DFT results

Compound & Space group & System & Method & Result \\
\hline
Y8ON7 & Fm-3m, #225 & - & DFT-r2SCAN & formation energy per atom -2.15 eV per atom \\
PbSnO4 & Cmmm, #65 & - & DFT-r2SCAN & theoretical density 8.27 g/cm³; cohesive energy 4.31 eV per atom \\
Mg12C15H16I8Br16 & P1, #1 & - & DFT-HSE06 & calculated band gap 3.27 eV \\
Pt2Ga3 & P-3m1 & (11-20) surface, sites: 2 & RPA, on RPBE's structures & RPA adsorption energy of H -0.08 eV; CO adsorption energy (RPA) -0.59 eV; RPA adsorption energy of H relative to that of CO 0.51 eV \\